First-principles data

r²SCAN run on low-density amorphous InGaZnO4 (5.24 g/cm³), Ga atom (bonded to 4 O at 1.79 to 1.86 Å), no defects, quench #3 (remark: such values missed their lab check; a learned potential made the glass) finished: quadrupole interaction constant C_Q of the ⁷¹Ga nucleus = -16.1 MHz, electric field gradient asymmetry parameter = 0.12